formula  functional  remark  ΔE_elec of reaction [eV]  ΔrG at 200 °C, pi = 1 bar for every gas [eV]  ΔrG at 300 °C, pi = 1 bar for every gas [eV]  ΔrG at 400 °C, pi = 1 bar for every gas [eV]
the reaction WF6(g) + 6 Al(CH3)3(g) → W(s) + 6 Al(CH3)2F(g) + 3 C2H6(g)  r2SCAN+rVV10//rev-vdW-DF2  this method missed its lab check, putting depositions too far uphill  -7.70  -8.48  -8.69  -8.89